Q: What does r²SCAN give for orthorhombic Ag1 Bi1 F2 Se1 (space group Cmcm, no. 63) (remark: doubtful: two programs disagree under PBEsol)?
A: The mean electron mass is 0.50 m_e.

Q: What does PBEsol give for Pt5Au (space group P4/mmm)?
A: The volume is 15.4 Å³/atom.